Computed values

Calculations on the surface reaction MoO2Br2_ads → MoO2Br_ads + Br_ads on Mo(110) with 5.3 × 10¹⁴ cm⁻² of preadsorbed Br (slab cell with a surface area of 1.12 nm²) with optB88-vdW//rev-vdW-DF2 (remark: the same calculation in rev-vdW-DF2 missed its lab check on clean surfaces' barriers; the barrier may be too high, as the path starts above the reactants' lowest state; the layer rearranges into a higher form than its reference, and a lower one may exist) yield an energy of the transition state relative to the gas-phase reactant of -3.06 eV and an energy of the transition state less that on the clean surface, both relative to the gas of 2.06 eV.